Calculated properties

compound & case & method & remark & result \\
\hline
Cl added to a Si dangling bond backed by two C and one N, near the interface between nitrided SiO$_2$ and the (11$\bar{2}$0) face of 4H-SiC & interface 2, 0.7 Å inside the 4H-SiC & HISS & one site in one model; the site was built around H, so may be tight; a lower structure may be missing; not checked against measurements & binding energy with respect to atomic Cl (positive = exothermic binding), q = 0 → 0 3.97 eV; Cl binding energy E$_b$ (vs. free atom, positive = bound, E$_F$ at the 4H-SiC VBM) 2.32 eV; E$_b$ vs. free Cl atom (E$_F$ = E$_v$ + E$_g$/2 in 4H-SiC, > 0 if bound) 3.97 eV; BE w.r.t. free Cl atom (positive = bound, E$_F$ at 4H-SiC CB edge) 3.53 eV \\
an O vacancy with added Cl near the interface of amorphous HfO2 on amorphous InGaZnO4 & 5.7 Å into the amorphous HfO2 from interface 1 & r2SCAN meta-GGA & one site in one model; a lower structure may be missing; includes a wider rearrangement of the stack; not checked against measurements & detachment energy of chlorine as a free atom when the Fermi level lies at midgap of amorphous InGaZnO$_4$ 1.38 eV; dissociation energy for release of a free Cl atom, E$_F$ = E$_{CBM}$ of a-InGaZnO$_4$ 2.14 eV \\